DFT results

rev-vdW-DF2 on r2SCAN+rVV10 geometries run on amorphous La2Si2O7, one triplet O2 molecule, at one cell's bottleneck, in a ring of 2 La, 2 Si and 4 O atoms, centred 2 Å from the nearest atom of the undisturbed glass, closest contact O to O 2.37 Å (remark: not checked against measurements; a learned potential made the glass; bonds of the glass change; the search can miss sites where the gas takes an electron or reacts; a lower path may be missing) finished: gas permeation barrier, taken as the maximum insertion energy along the easiest path through the glass with respect to the free gas = 1.80 eV, diffusion barrier (highest point on the lowest-barrier path through the glass, relative to the lowest-energy site) = 1.66 eV